Q: What does DD-PBE0 on HSE06 geometries give for a vacant Si site complexed with C on the Si site in α-quartz silica (charge -3, spin 1/2, about C1 symmetry, nucleus: C with 3 O at 1.20 to 1.35 Å, part of the defect, 6.07 Å from the atom with the most spin) (remark: HSE06, which gave the structure, may spread the hole too far)?
A: The ¹³C isotropic hyperfine parameter a_iso is 0.00 MHz, the b(¹³C) (where A∥ = a + 2b) is 0.07 MHz and the ∫(ρ↑ − ρ↓) dV over the atom's Voronoi cell is 0.000 electrons.